[r²SCAN+rVV10] Ru(0001) with Zn in a quarter of its top layer (remark: the slab's magnetism may be an artefact; the added element's arrangement is assumed): workfunction = 4.96 eV
[PBE0-D3(BJ)//ωB97X-D3(BJ)] gas-phase electron-impact dissociative ionization SiClBrI₂ + e⁻ → Cl⁺ + SiBrI₂ + 2e⁻ (remark: not checked against measurements): minimum energy thermochemically required for the reaction at 0 K = 17.22 eV
[r²SCAN molecular dynamics] Ge(111), with one Cl on each top Ge atom, recoil ejection of Cl from the surface, kick along the outward normal to the Cl atom, which has 1 Cl-Ge bond to the surface and is outermost, 1.25 nm² cell at 0 K, one trajectory after a recoil of 3.943 eV: Cl restoring force (t = 13.38 fs) = 2.51 eV/Å, Cl restoring force (t = 25.88 fs) = 2.04 eV/Å, Cl restoring force (t = 45.57 fs) = 1.39 eV/Å, Cl restoring force (t = 71.47 fs) = 0.50 eV/Å, Cl restoring force (t = 102.73 fs) = 0.25 eV/Å
[scalar-relativistic MP2] Ne + Al system (two neutral atoms in free space), lowest electronic state found, relative to the separate atoms (remark: not checked against measurements): pair potential V(r) at r = 0.1 Å = 9783.9 eV, pair potential V(r) at r = 0.15 Å = 5087.2 eV, pair potential V(r) at r = 0.2 Å = 3062.1 eV, pair potential V(r) at r = 0.25 Å = 1959.6 eV, pair potential V(r) at r = 0.3 Å = 1300.0 eV, pair potential V(r) at r = 0.35 Å = 892.6 eV
[r2SCAN] amorphous Ga-Zn oxide (Ga:Zn = 2:1), Ga atom (bonded to 4 O; to 5 O without the defect; 2.23 Å from the defect) at an O vacancy (charge +2; the missing O was bonded to 3 Ga; nearest metals Ga at 2.0 Å, Ga at 2.2 Å, Ga at 2.4 Å, Zn at 3.1 Å and Ga at 3.1 Å) (remark: not checked against measurements; a learned potential made the glass; without the cell's charged background, about 0.2 eV higher per unit of positive charge; with the core hole its sign may differ): initial-state gallium 1s core-electron binding energy minus its mean value in the film without defects = 0.60 eV, change in the atom's initial-state Ga 1s binding energy on introducing the defect = 0.62 eV
[PBEsol on HSE06 geometries] diamond cubic silicon (Fd3̄m), Mn interstitial, charge +1, spin 2, about C3v symmetry, nucleus: Si with 4 Si at 2.35 to 2.36 Å, 4.75 Å from the atom with the most spin: Voronoi atomic spin population ρ = 0.009 electrons
[transition-state theory on HSE06-D3(BJ)//r²SCAN+rVV10] Si(001)-(2×1) with spectator H adatoms and a single P atom buried directly below the reaction site, reaction SiHCl3(g) → SiHCl2* + Cl* (dissociative adsorption) at the two atoms of one dimer (bare Si and bare Si), 2.36 nm² cell (remark: r2SCAN+rVV10 missed its lab check on barriers): log₁₀ of the first-order rate constant for reaction from the adsorbed state, in s⁻¹, at 800 °C = 10.1, log₁₀ of the first-order rate constant for reaction from the adsorbed state, in s⁻¹, at 1000 °C = 10.3
[LDA] Si-substituted rutile TiO₂ (1 Si_Ti per 8-f.u. cell), (101) film clamped to the lattice of RuO2, space group P-1, the ideal rutile cell's axes (remark: the same calculation in r2SCAN+rVV10 missed its lab check; r2SCAN+rVV10 missed a lab check of how strain shifts anatase's soft mode; undoped rutile TiO2 comes out much too soft): soft-mode frequency along the a axis = 156 cm-1, soft-mode wavenumber along b = 156 cm-1, soft phonon frequency for polarization along c = 126 cm-1, soft-mode fraction of the ionic dielectric constant along a = 0.36, Δε_soft/ε_ion along b = 0.26, soft-mode fraction of the ionic dielectric tensor component ε_ion,cc = 0.36
[r²SCAN+rVV10//rev-vdW-DF2] reaction Mo((CH3)3CN)2(N(CH3)2)* → Mo((CH3)3CN)2* + N(CH3)2* on Mo/N-terminated β-Mo2N(001) (remark: this method puts whole depositions too far uphill; the program warned about an electronic state): reaction energy for separately adsorbed reactants and products = -0.11 eV
[scalar-relativistic MP2] As + Zr system (two neutral atoms in free space), lowest electronic state found, relative to the separate atoms (remark: not checked against measurements): pair potential V(r) at r = 1.5 Å = 18.01 eV, pair potential V(r) at r = 1.6 Å = 10.55 eV, pair potential V(r) at r = 1.8 Å = 1.489 eV, pair potential V(r) at r = 2 Å = -2.186 eV, pair potential V(r) at r = 2.2 Å = -2.877 eV
[ωB97M-V//ωB97X-D3(BJ)] reactant complex of the gas-phase oxidative addition RhCp + CH3CH2I → Rh(C2H5)CpI, triplet (remark: not checked against measurements): H(298 K) − ΣH(free reactants, 298 K) = -87.2 kJ/mol
[r²SCAN on r²SCAN+rVV10 geometries] clean Cu(111), W atom (in C5O5W; bonded to 5 C, and to 3 Cu of the surface) of reacted W(CO)6 (split into C5O5W (on Cu) and CO (on Cu)), coverage 1.14 per nm² (remark: other products may be lower): atoms-in-molecules (AIM) charge on W in the ground state = 1.40 e, Bader charge of W with the core hole (hole charge included) = 1.06 e, Bader electrons gained by the adsorbate upon core-hole creation (overestimates the charge transfer) = 0.88
[B2GP-PLYP-D3(BJ)//ωB97X-D3(BJ)] gas-phase electron-impact dissociative ionization InH₂(OH₂) + e⁻ → H⁺ + InH(OH₂) + 2e⁻ (remark: not checked against measurements): minimum energy thermochemically required for the reaction at 0 K = 14.96 eV
[RPBE] lateral O diffusion within the coincidence-lattice interface of Rh(111) on Ti-terminated TiN(111), matched at 16:13 surface cells, rotated by 13.9°, TiN strained by -0.4% and -0.4% (remark: the same calculation in r2SCAN missed its lab check; an idealized interface): Q = E_f + Em along [1̄01] (E_f = 0 if no defect must form) = 1.20 eV, Q = E_f + Em along [12̄1] (E_f = 0 if no defect must form) = 1.20 eV, activation energy difference relative to bulk diffusion, along the easiest direction = -0.14 eV, segregation-corrected activation energy difference, Qgb + E_seg − Q_bulk (easiest direction) = -2.75 eV
[r²SCAN molecular dynamics] silicon nitride, primary Si recoil, β-Si3N4 structure, bonded to 4 N, 182-atom cell at 0 K, kicked along [0.18 -0.36 0.18 -1], 49° from pointing at a bonded neighbour, on a line that passes 0.8 Å from the Si atom 4.1 Å ahead (remark: not checked against measurements; from the kinematics of one head-on collision with a free atom): threshold H ion energy for any lasting displacement damage = 482 eV, threshold He ion energy for any lasting displacement damage = 148 eV, threshold B ion energy for any lasting displacement damage = 80.4 eV, threshold F ion energy for any lasting displacement damage = 67.0 eV, threshold Ar ion energy for any lasting displacement damage = 66.5 eV, threshold As ion energy for any lasting displacement damage = 81.3 eV
[r²SCAN molecular dynamics] gallium arsenide (F4̄3m), primary As recoil, bonded to 4 Ga, 144-atom cell at 0 K, kicked about 3° off [100], 52° from pointing at a bonded neighbour, on a line that passes 1.9 Å from the Ga atom 4.3 Å ahead (remark: not checked against measurements; from the kinematics of one head-on collision with a free atom): threshold Xe ion energy for any lasting displacement damage = 13.5 eV, minimum incident electron energy to transfer the threshold displacement energy (any surviving defect) = 324 keV